Relaxed structures from a DFT study of B on Al's site at the As core of the perfect 60° dislocation in AlAs (F-43m)

They can include metastable forms and reference structures, such as a clean host or a free molecule. Learned potentials proposed many of the starting structures, and made any amorphous part.

The defect in the dipole's cell (Al287As288B), relaxed in r2SCAN:
576
Lattice="18.933 -19.7561 -0.9002 22.6942 19.7561 0.4501 0 0 16.0645" pbc="T T T"
As 24.826 -0.441 -0.273
As 23.025 -3.711 -0.019
Al 18.332 -2.871 -0.028
Al 25.335 -2.876 -0.016
As 20.884 -6.993 0.147
Al 23.194 -6.177 0.119
As 16.087 -3.735 0.067
As 30.356 -3.44 0.147
As 20.646 -16.875 0.213
Al 23.021 -16.049 0.207
As 23.209 -13.576 0.23
Al 25.575 -12.789 0.239
As 25.623 -10.293 0.213
Al 20.943 -9.457 0.213
Al 27.972 -9.478 0.247
As 27.978 -6.949 0.177
Al 16.265 -6.18 0.219
Al 30.31 -6.011 0.237
Al 16.131 -16.051 0.273
As 16.29 -13.594 0.331
Al 18.595 -12.747 0.266
As 18.635 -10.287 0.265
Al 14.071 -9.478 0.392
As 14.008 -7.049 0.4
Al 11.622 -2.993 0.417
Al 32.895 -2.769 0.448
As 11.1 -0.619 0.371
As 11.784 -10.298 0.518
Al 9.463 -6.367 0.627
As 40.464 -0.437 0.615
Al 35.964 0.434 0.649
As 7.144 -7.057 0.736
As 33.571 -0.369 0.709
As 9.453 -3.985 0.757
As 36.518 2.854 0.788
Al 5.157 -2.841 0.89
Al 34.492 7.046 0.906
Al 32.188 3.948 0.955
As 32.173 6.348 1.01
As 5.717 -0.433 1.083
Al 1.207 0.446 1.056
Al 8.131 0.413 1.082
As 8.898 2.749 1.118
As 29.925 3.116 1.07
Al 29.85 10.289 1.112
As 11.432 5.793 1.24
Al 27.588 7.084 1.179
As 13.679 9.432 1.241
As 27.548 9.506 1.204
B 11.932 3.713 1.268
As 25.335 6.187 1.298
Al 13.714 6.912 1.3
As 20.692 9.451 1.329
Al 16.028 10.267 1.308
Al 22.998 10.294 1.301
As 16.088 12.755 1.311
As 23.05 12.751 1.333
Al 25.356 13.611 1.291
As 16.287 2.851 1.429
Al 25.464 3.741 1.356
As 18.43 6.16 1.366
Al 20.738 6.99 1.357
Al 18.449 13.565 1.352
As 18.65 16.031 1.413
As 25.529 16.062 1.374
Al 21.027 16.884 1.419
As 14.444 -0.521 1.52
As 23.223 2.856 1.456
Al 18.591 3.695 1.454
Al 16.684 0.398 1.628
As 21.364 -0.44 1.711
As 28.268 -0.374 1.723
Al 23.627 0.418 1.696
As 19.521 -3.713 2.001
As 26.625 -3.669 2.034
Al 21.801 -2.881 1.96
Al 30.253 0.918 2.001
As 24.405 -6.985 2.141
Al 19.707 -6.169 2.148
Al 14.919 -2.916 2.063
Al 28.966 -2.774 2.087
Al 19.542 -16.035 2.231
Al 22.059 -12.747 2.237
As 29.143 -10.399 2.25
As 22.109 -10.277 2.223
Al 24.441 -9.466 2.21
As 17.423 -7.005 2.227
Al 26.735 -6.155 2.16
As 17.21 -16.902 2.269
As 19.726 -13.574 2.267
Al 17.493 -9.457 2.279
As 31.482 -6.909 2.271
Al 15.194 -12.737 2.353
As 15.206 -10.297 2.385
Al 12.862 -6.247 2.425
Al 33.863 -6.147 2.414
As 12.733 -3.825 2.415
Al 10.636 -9.525 2.547
As 34.029 -3.663 2.464
Al 36.466 -2.87 2.526
As 10.606 -7.122 2.611
As 37.018 -0.444 2.647
Al 39.393 0.423 2.632
Al 6.057 -6.208 2.766
Al 8.446 -3.085 2.797
Al 32.653 0.694 2.757
Al 35.517 3.786 2.815
As 6.135 -3.776 2.873
As 33.225 3.063 2.936
As 35.594 6.213 2.895
Al 31.037 7.113 3.039
As 8.996 -0.709 3.083
As 2.278 -0.411 3.061
Al 4.657 0.441 3.087
As 5.216 2.866 3.115
As 12.62 2.86 3.085
Al 7.666 3.579 3.06
Al 28.778 3.908 3.106
As 7.796 6.085 3.142
As 31.002 9.52 3.1
As 28.745 6.317 3.169
Al 10.186 6.8 3.21
Al 12.509 10.309 3.228
Al 26.419 10.32 3.229
Al 13.085 0.321 3.332
As 14.919 6.141 3.337
Al 24.184 7.012 3.312
As 17.205 9.451 3.325
As 24.135 9.462 3.301
Al 19.535 10.275 3.339
As 26.446 12.757 3.283
As 26.612 2.903 3.367
Al 15.018 3.663 3.377
As 21.902 6.161 3.369
Al 17.246 6.977 3.368
As 19.596 12.74 3.357
Al 21.926 13.583 3.35
As 22.126 16.041 3.418
Al 24.464 16.916 3.397
As 19.781 2.86 3.486
Al 22.06 3.704 3.454
As 17.892 -0.437 3.683
As 24.827 -0.44 3.745
Al 20.162 0.412 3.684
Al 27.051 0.489 3.686
As 23.026 -3.711 3.999
Al 18.335 -2.872 3.988
Al 25.335 -2.876 4
Al 23.195 -6.177 4.135
As 16.093 -3.739 4.089
As 20.653 -16.873 4.232
Al 23.029 -16.044 4.222
As 23.211 -13.573 4.244
Al 25.578 -12.791 4.242
As 25.626 -10.295 4.224
Al 20.944 -9.457 4.229
Al 27.976 -9.486 4.245
As 20.885 -6.993 4.164
As 27.98 -6.953 4.184
Al 16.268 -6.184 4.238
As 30.356 -3.44 4.162
Al 16.132 -16.05 4.29
As 16.29 -13.594 4.348
Al 18.596 -12.746 4.282
As 18.636 -10.286 4.282
Al 30.31 -6.01 4.25
As 11.107 -0.571 4.344
Al 14.071 -9.479 4.407
As 14.009 -7.05 4.414
Al 11.626 -2.963 4.438
As 11.784 -10.298 4.534
Al 32.896 -2.769 4.464
Al 9.468 -6.354 4.643
As 40.466 -0.436 4.633
As 33.571 -0.368 4.725
Al 35.964 0.435 4.666
As 7.149 -7.05 4.752
As 9.458 -3.966 4.768
As 36.518 2.855 4.805
Al 5.164 -2.839 4.904
Al 34.492 7.046 4.922
Al 32.188 3.948 4.971
As 32.174 6.348 5.026
As 5.736 -0.425 5.097
Al 8.179 0.344 5.088
Al 1.209 0.448 5.074
As 8.835 2.765 5.119
As 29.925 3.116 5.086
Al 29.852 10.294 5.129
Al 11.32 3.487 5.182
Al 27.589 7.086 5.195
As 27.551 9.509 5.221
As 11.345 6.013 5.258
As 25.336 6.188 5.315
Al 13.677 6.936 5.317
As 20.689 9.448 5.346
As 13.681 9.452 5.257
Al 16.027 10.276 5.325
Al 22.996 10.293 5.317
As 16.091 12.762 5.328
As 23.05 12.751 5.349
Al 25.356 13.612 5.306
As 16.242 2.845 5.433
Al 25.464 3.741 5.374
As 18.425 6.154 5.387
Al 20.734 6.985 5.375
Al 18.451 13.568 5.369
As 18.652 16.033 5.43
As 25.534 16.065 5.389
Al 21.029 16.885 5.436
As 14.386 -0.497 5.492
As 23.224 2.856 5.475
Al 18.559 3.687 5.464
Al 16.641 0.389 5.634
As 21.362 -0.44 5.73
As 28.268 -0.374 5.74
Al 23.627 0.417 5.714
As 19.519 -3.711 6.02
As 26.626 -3.67 6.049
Al 21.801 -2.881 5.978
Al 30.253 0.919 6.019
Al 14.907 -2.886 6.063
Al 28.966 -2.774 6.103
Al 19.546 -16.034 6.248
As 22.112 -10.275 6.239
Al 24.444 -9.466 6.225
As 17.424 -7.006 6.247
As 24.406 -6.986 6.157
Al 19.707 -6.168 6.165
Al 26.736 -6.156 6.173
As 17.213 -16.9 6.286
As 19.728 -13.572 6.283
Al 22.06 -12.745 6.253
As 29.13 -10.334 6.288
Al 17.494 -9.456 6.296
As 31.484 -6.896 6.288
Al 15.194 -12.736 6.369
As 15.206 -10.296 6.401
Al 12.863 -6.246 6.436
Al 33.866 -6.141 6.43
As 12.733 -3.824 6.426
As 34.031 -3.659 6.48
Al 36.468 -2.868 6.543
Al 10.635 -9.523 6.562
As 10.606 -7.12 6.625
Al 39.395 0.424 6.649
As 37.019 -0.442 6.663
Al 6.055 -6.21 6.782
Al 8.443 -3.095 6.816
Al 32.653 0.695 6.773
Al 35.517 3.786 6.831
As 6.131 -3.778 6.889
As 35.594 6.214 6.911
As 33.225 3.063 6.951
As 9.008 -0.723 7.116
As 2.289 -0.409 7.075
Al 4.673 0.441 7.103
As 5.242 2.871 7.127
Al 7.68 3.623 7.141
Al 28.778 3.908 7.122
Al 31.037 7.113 7.055
As 31.002 9.52 7.116
As 12.647 2.735 7.249
As 7.79 6.116 7.169
As 28.745 6.317 7.185
Al 10.159 6.896 7.243
Al 12.512 10.327 7.247
Al 26.418 10.319 7.244
As 14.891 6.129 7.343
Al 24.182 7.01 7.328
As 17.199 9.445 7.34
As 24.133 9.461 7.317
As 26.445 12.756 7.299
Al 13.122 0.272 7.425
As 26.612 2.902 7.384
Al 14.976 3.641 7.402
As 21.9 6.158 7.386
Al 17.222 6.968 7.38
Al 19.53 10.271 7.354
As 19.595 12.738 7.373
Al 21.926 13.582 7.366
As 22.129 16.041 7.434
Al 24.468 16.917 7.412
As 19.763 2.86 7.497
Al 22.047 3.701 7.467
As 17.873 -0.435 7.691
Al 20.146 0.412 7.695
Al 27.05 0.488 7.703
As 24.826 -0.443 7.762
As 23.025 -3.712 8.016
Al 18.325 -2.868 8.003
Al 25.336 -2.879 8.017
As 16.08 -3.731 8.096
As 20.663 -16.873 8.245
Al 23.042 -16.043 8.24
As 25.625 -10.287 8.246
Al 20.945 -9.455 8.246
As 20.885 -6.991 8.182
As 27.977 -6.93 8.209
Al 23.196 -6.178 8.152
As 30.357 -3.434 8.18
Al 16.13 -16.048 8.304
As 23.206 -13.572 8.263
Al 25.567 -12.782 8.273
Al 18.597 -12.743 8.299
As 18.636 -10.283 8.301
Al 27.966 -9.451 8.279
Al 16.264 -6.176 8.251
Al 30.312 -6.002 8.269
As 16.292 -13.592 8.363
Al 14.07 -9.477 8.422
As 14.007 -7.049 8.427
As 11.113 -0.616 8.382
As 11.783 -10.297 8.549
Al 11.619 -2.997 8.459
Al 32.896 -2.766 8.481
As 40.472 -0.436 8.647
Al 9.462 -6.368 8.659
As 33.571 -0.367 8.742
Al 35.964 0.436 8.681
As 7.143 -7.057 8.768
As 9.447 -3.984 8.787
As 36.517 2.856 8.82
Al 5.163 -2.841 8.922
Al 34.492 7.047 8.938
Al 32.189 3.948 8.987
As 32.174 6.348 9.041
As 5.738 -0.427 9.117
Al 8.178 0.34 9.112
Al 1.216 0.448 9.089
As 29.926 3.115 9.101
Al 29.849 10.288 9.145
As 8.85 2.757 9.163
Al 27.587 7.083 9.211
As 27.547 9.505 9.236
Al 11.351 3.45 9.275
As 11.338 6 9.261
As 25.335 6.185 9.33
Al 13.665 6.932 9.328
As 13.679 9.452 9.272
Al 16.025 10.275 9.34
Al 22.995 10.292 9.332
As 16.091 12.762 9.343
Al 25.356 13.611 9.323
Al 25.459 3.739 9.389
As 18.417 6.153 9.398
Al 20.727 6.984 9.389
As 20.688 9.447 9.361
As 23.049 12.75 9.365
Al 18.451 13.568 9.384
As 18.654 16.033 9.446
As 25.534 16.064 9.406
As 16.236 2.847 9.455
As 23.217 2.855 9.488
Al 18.551 3.686 9.483
Al 21.032 16.886 9.451
As 14.399 -0.511 9.556
As 21.354 -0.439 9.743
Al 16.646 0.395 9.657
Al 23.62 0.416 9.728
As 28.269 -0.374 9.756
As 19.513 -3.709 10.035
Al 21.795 -2.88 9.993
Al 30.254 0.918 10.034
As 26.626 -3.669 10.071
Al 14.908 -2.898 10.088
Al 28.967 -2.774 10.121
Al 24.444 -9.465 10.248
As 24.407 -6.985 10.176
Al 19.704 -6.165 10.181
Al 26.736 -6.154 10.201
As 17.211 -16.9 10.298
Al 19.544 -16.034 10.258
As 19.728 -13.572 10.299
Al 22.06 -12.744 10.275
As 22.112 -10.275 10.257
As 29.13 -10.335 10.304
Al 17.491 -9.45 10.313
As 17.418 -6.997 10.264
As 31.485 -6.896 10.305
Al 15.194 -12.735 10.384
As 15.206 -10.295 10.415
Al 33.866 -6.14 10.446
As 12.733 -3.837 10.448
Al 12.861 -6.255 10.454
As 34.031 -3.658 10.496
Al 10.634 -9.527 10.579
As 10.603 -7.125 10.643
Al 36.468 -2.868 10.557
As 37.019 -0.442 10.678
Al 39.394 0.425 10.662
Al 6.053 -6.212 10.799
Al 8.441 -3.101 10.834
Al 32.653 0.695 10.79
Al 35.517 3.787 10.847
As 6.129 -3.78 10.908
As 35.594 6.214 10.926
As 33.225 3.063 10.968
As 9.005 -0.728 11.137
As 2.292 -0.409 11.092
Al 4.677 0.44 11.127
As 5.242 2.871 11.148
Al 28.777 3.907 11.137
Al 31.036 7.111 11.071
As 31.001 9.518 11.132
Al 7.682 3.621 11.18
As 7.79 6.114 11.188
As 28.744 6.315 11.201
Al 10.16 6.895 11.244
Al 24.182 7.01 11.343
As 24.132 9.46 11.332
Al 12.513 10.327 11.262
Al 26.417 10.318 11.26
As 26.443 12.755 11.315
As 12.649 2.74 11.373
As 26.611 2.902 11.398
Al 14.98 3.644 11.433
As 14.892 6.131 11.354
As 21.899 6.159 11.398
Al 17.223 6.969 11.393
As 17.2 9.447 11.355
Al 19.53 10.272 11.37
As 19.596 12.739 11.389
Al 21.926 13.582 11.382
As 22.129 16.041 11.45
Al 24.469 16.918 11.429
Al 13.121 0.277 11.479
As 19.763 2.861 11.514
Al 22.047 3.701 11.483
As 17.874 -0.432 11.712
Al 20.148 0.414 11.714
Al 27.049 0.488 11.718
As 24.825 -0.441 11.775
As 23.024 -3.711 12.03
Al 18.324 -2.866 12.021
Al 25.334 -2.876 12.033
As 16.076 -3.718 12.128
As 20.883 -6.992 12.195
As 27.98 -6.952 12.234
Al 23.194 -6.176 12.168
As 30.357 -3.44 12.197
As 20.65 -16.874 12.257
Al 16.131 -16.049 12.32
Al 23.025 -16.043 12.253
As 23.21 -13.573 12.281
Al 25.577 -12.79 12.3
Al 18.595 -12.745 12.314
As 18.634 -10.285 12.314
As 25.626 -10.295 12.267
Al 20.943 -9.456 12.262
Al 27.975 -9.484 12.313
Al 16.26 -6.168 12.273
Al 30.31 -6.01 12.289
As 16.29 -13.593 12.379
Al 14.072 -9.48 12.439
As 14.008 -7.053 12.445
As 11.104 -0.622 12.41
Al 11.614 -3.001 12.475
Al 32.896 -2.769 12.497
As 11.784 -10.299 12.566
Al 9.461 -6.369 12.677
As 40.466 -0.436 12.661
Al 35.964 0.435 12.697
As 7.142 -7.059 12.784
As 9.443 -3.987 12.808
As 33.571 -0.368 12.758
As 36.518 2.855 12.836
Al 5.164 -2.838 12.941
Al 32.188 3.947 13.004
Al 34.492 7.046 12.954
As 5.744 -0.427 13.138
Al 8.196 0.339 13.142
Al 1.209 0.447 13.102
As 29.925 3.115 13.117
As 32.174 6.347 13.058
As 8.839 2.762 13.208
Al 27.587 7.083 13.227
Al 29.849 10.287 13.161
As 11.348 6.013 13.267
As 25.334 6.186 13.346
Al 13.68 6.936 13.342
As 13.681 9.453 13.288
As 27.547 9.505 13.252
Al 22.997 10.293 13.348
Al 25.356 13.612 13.339
Al 11.326 3.489 13.374
Al 25.463 3.74 13.403
As 18.426 6.157 13.41
Al 20.734 6.987 13.403
As 20.69 9.449 13.377
Al 16.028 10.277 13.355
As 16.091 12.763 13.359
As 23.05 12.751 13.381
Al 18.451 13.569 13.4
As 25.535 16.064 13.423
As 16.242 2.852 13.479
As 23.222 2.856 13.501
Al 18.559 3.691 13.504
As 18.652 16.034 13.461
Al 21.029 16.885 13.466
As 14.384 -0.465 13.614
Al 16.651 0.4 13.68
Al 23.625 0.417 13.743
As 21.361 -0.44 13.756
As 28.268 -0.374 13.771
As 19.517 -3.711 14.049
Al 21.798 -2.881 14.008
Al 30.253 0.918 14.05
As 26.624 -3.669 14.084
Al 14.9 -2.874 14.119
Al 28.966 -2.774 14.136
As 24.405 -6.985 14.19
Al 19.705 -6.168 14.196
Al 26.734 -6.154 14.213
As 17.21 -16.901 14.315
Al 19.542 -16.035 14.275
As 19.726 -13.574 14.314
Al 22.059 -12.747 14.29
As 29.142 -10.399 14.343
As 22.109 -10.277 14.272
Al 17.492 -9.455 14.327
Al 24.44 -9.465 14.262
As 17.421 -7.004 14.275
As 31.482 -6.91 14.323
Al 15.193 -12.736 14.402
As 15.205 -10.296 14.434
Al 12.864 -6.255 14.47
Al 33.863 -6.147 14.463
As 12.735 -3.837 14.461
As 34.029 -3.663 14.513
Al 10.635 -9.527 14.595
Al 36.466 -2.87 14.574
As 10.606 -7.125 14.659
As 37.018 -0.444 14.694
Al 39.393 0.423 14.679
Al 6.054 -6.211 14.815
Al 32.653 0.694 14.806
As 6.131 -3.78 14.925
Al 8.443 -3.093 14.855
Al 35.517 3.786 14.863
As 35.593 6.213 14.943
As 33.225 3.063 14.984
As 2.278 -0.411 15.105
Al 4.657 0.439 15.136
Al 31.036 7.111 15.087
As 31.001 9.518 15.148
As 8.989 -0.721 15.184
As 5.207 2.865 15.156
Al 7.652 3.576 15.249
Al 28.778 3.908 15.154
As 7.793 6.083 15.212
As 28.744 6.316 15.217
Al 10.183 6.798 15.281
As 24.134 9.462 15.349
Al 12.509 10.308 15.282
Al 26.418 10.319 15.276
As 26.444 12.756 15.331
As 26.611 2.902 15.414
As 14.921 6.144 15.365
As 21.902 6.161 15.415
Al 17.246 6.98 15.407
Al 24.184 7.012 15.359
As 17.206 9.453 15.37
Al 19.536 10.276 15.386
As 19.596 12.741 15.405
Al 21.927 13.583 15.399
Al 24.464 16.916 15.444
As 19.779 2.861 15.527
Al 15.028 3.666 15.472
Al 22.059 3.704 15.497
As 22.126 16.041 15.466
Al 13.12 0.32 15.563
As 12.629 2.855 15.556
As 17.892 -0.437 15.723
Al 20.162 0.413 15.728
Al 27.05 0.488 15.734
